Formula; Method; Remark; Hole barrier from the lower sheet into the upper [eV]
Ca(OH)2/SnS2 vdW heterojunction; r2SCAN+rVV10 with HSE06 band edges; this method failed a lab check: barrier for holes; -1.21
PbFI/WSe2 vdW heterojunction; r2SCAN+rVV10 with HSE06 band edges; this method failed a lab check: barrier for holes; 1.72
WSi2N4/PbBi2Te4 vdW heterojunction; r2SCAN+rVV10 with HSE06 band edges; this method failed a lab check: barrier for holes; 0.149
BN/Bi2Se3 vdW heterojunction; r2SCAN+rVV10 with HSE06 band edges; this method failed a lab check: barrier for holes; 0.388
CdBr2 on WTeSe; r2SCAN+rVV10 with HSE06 band edges; this method failed a lab check: barrier for holes; 2.50
MoSeS on WSe2; r2SCAN+rVV10 with HSE06 band edges; this method failed a lab check: barrier for holes; 1.02
SrFI on HfS2; r2SCAN+rVV10 with HSE06 band edges; this method failed a lab check: barrier for holes; 0.323
Bi2Te3/MgAl2Se4 vdW heterojunction; r2SCAN+rVV10 with HSE06 band edges; this method failed a lab check: barrier for holes; 0.209
Mo0.5W0.5S2/PtTe2 vdW heterojunction; r2SCAN+rVV10 with HSE06 band edges; this method failed a lab check: barrier for holes; 1.42
HgI2/PdSe2 vdW heterojunction; r2SCAN+rVV10 with HSE06 band edges; this method failed a lab check: barrier for holes; 0.499
ScOBr/WSeS vdW heterojunction; r2SCAN+rVV10 with HSE06 band edges; this method failed a lab check: barrier for holes; 2.21
HfS2/Cu2WS4 vdW heterojunction; r2SCAN+rVV10 with HSE06 band edges; this method failed a lab check: barrier for holes; 0.503
BN/WTe2 vdW heterojunction; r2SCAN+rVV10 with HSE06 band edges; this method failed a lab check: barrier for holes; 2.03
WTeSe/HfSe2 vdW heterojunction; r2SCAN+rVV10 with HSE06 band edges; this method failed a lab check: barrier for holes; -0.453
ZrSe3/PbI2 vdW heterojunction; r2SCAN+rVV10 with HSE06 band edges; this method failed a lab check: barrier for holes; -1.01
BiClTe/TeO2 vdW heterojunction; r2SCAN+rVV10 with HSE06 band edges; this method failed a lab check: barrier for holes; -0.669
BN on ZrNCl; r2SCAN+rVV10 with HSE06 band edges; this method failed a lab check: barrier for holes; -0.755
SrFI on WSTe; r2SCAN+rVV10 with HSE06 band edges; this method failed a lab check: barrier for holes; 2.62
MoSe2/Cu2WS4 vdW heterojunction; r2SCAN+rVV10 with HSE06 band edges; this method failed a lab check: barrier for holes; -0.710
Mo0.5W0.5S2/WSSe vdW heterojunction; r2SCAN+rVV10 with HSE06 band edges; this method failed a lab check: barrier for holes; 0.796
Mo0.25W0.75S2 on MoSTe; r2SCAN+rVV10 with HSE06 band edges; this method failed a lab check: barrier for holes; 1.16
YOBr on In2Se3-oct; r2SCAN+rVV10 with HSE06 band edges; this method failed a lab check: barrier for holes; 1.14
ZrSe2/HgI2 vdW heterojunction; r2SCAN+rVV10 with HSE06 band edges; this method failed a lab check: barrier for holes; -0.470
CdI2/PtO2 vdW heterojunction; r2SCAN+rVV10 with HSE06 band edges; this method failed a lab check: barrier for holes; -1.48
PtSeTe/Mo0.5W0.5Se2 vdW heterojunction; r2SCAN+rVV10 with HSE06 band edges; this method failed a lab check: barrier for holes; -0.539
PtTe2/PtSTe vdW heterojunction; r2SCAN+rVV10 with HSE06 band edges; this method failed a lab check: barrier for holes; -0.507
WTeS/TeO2 vdW heterojunction; r2SCAN+rVV10 with HSE06 band edges; this method failed a lab check: barrier for holes; -0.605
MgCl2/HfS2 vdW heterojunction; r2SCAN+rVV10 with HSE06 band edges; this method failed a lab check: barrier for holes; 2.31
Mo0.25W0.75Te2 on HfSe2; r2SCAN+rVV10 with HSE06 band edges; "unreliable, as it has next to no gap; this method failed a lab check: barrier for holes"; -0.965
MgI2/Mo0.5W0.5Te2 vdW heterojunction; r2SCAN+rVV10 with HSE06 band edges; this method failed a lab check: barrier for holes; 1.89
WSi2N4/ZrS2 vdW heterojunction; r2SCAN+rVV10 with HSE06 band edges; "unreliable, as it has next to no gap; this method failed a lab check: barrier for holes"; -1.34
PbO/GaSe vdW heterojunction; r2SCAN+rVV10 with HSE06 band edges; this method failed a lab check: barrier for holes; -0.945